DFT results

Calculations on Ga2SnGeS6 (Fdd2) (on the r2SCAN+rVV10 structure) with PBE0 yield a calculated bandgap energy of 2.90 eV.